wurtzite CoO(0001) with 5.7 bridging OH per nm² (a model of cobalt's native oxide) versus amorphous SiO2 with 4.1 OH per nm², initial uptake of tricarbonyl(trimethylenemethane)ruthenium after the inhibitor acetylacetone (enol) (100 Pa; a full layer wherever it stays), precursor pressure of 10 Pa by transition-state theory on HSE06-D3(BJ)//r2SCAN+rVV10 (no better than guessing on published processes) (remark: r2SCAN+rVV10 missed its lab check on sticking probabilities; first steps on ideal surfaces, not a film's selectivity; one patch of a glass that a learned potential made; the reference surface relaxed to a lower form; the slab has a lower form; this approach missed its lab check on selectivity; uptake on oxidised Co is rough) → log10 of the uptake rate on oxidised Co over that on SiO2 (150 °C) -21.9